DFT results

Formula & Symmetry & Case & Method & Remark & Largest spin moment on one atom [μB] \\
\hline
(11-20)-oriented VInCsCl6 surface & P312 & film 13.0 angstroms in thickness & hybrid DFT (HSE06) & not the ground state & 2.610 \\
ZnAg2SiTe4 & I-42m & antimony substituting for silicon, 1 out of 5 & DD-RSH-CAM & - & 0.132 \\
Nb3Mo2Ru & - & (010) film, about 14 Å thick ({110} on the underlying cubic axes), with Co for the outermost Ru & DFT (r2SCAN) & doubtful & 1.438 \\
Fe2NbBa3O9 & P-3m1 & cobalt substituting for iron, 1 out of 4 & DFT (r2SCAN) & - & 3.667 \\
MnAgBr3 & C2/m & - & DFT (r2SCAN) & - & 4.499 \\
MnV2Br6 & C2/m & 2D sheet, 2 layers thick & optB86b-vdW & not the ground state & 4.404 \\
Mn2ZrWO8 & Cmmm & (010) surface, 3.5 Å film & r2SCAN+rVV10 & not the ground state & 3.432 \\
Cu4CoSn2S7 & C2 & - & r2SCANh & not the ground state & 2.443 \\
RhSmSr3O6 & R-3c & - & TASK & - & 4.942 \\
Pu2SOF2 & P-4m2 & - & DFT (r2SCAN) & - & 5.028 \\
(010)-oriented double perovskite MnCoY2O6 surface & - & film 8.3 angstroms in thickness & HSE12s & - & 3.419 \\
HCoOCl & P6_3mc & - & DFT (r2SCAN) & - & 2.636 \\